wurtzite aluminium nitride (No. 186), complex formed by Be substituting for Al and Ca substituting for Al (BeAl–CaAl), charge -1, spin 1/2, about C1 symmetry, nucleus: Al with 4 N at 1.88 to 1.90 Å, 4.35 Å from the atom with the most spin; r2SCAN on HSE06 geometries (remark: the isotropic part lacks core polarization); isotropic ²⁷Al hyperfine coupling a: 11.2 MHz; axial ²⁷Al hyperfine coupling b (A∥ = a + 2b): 3.16 MHz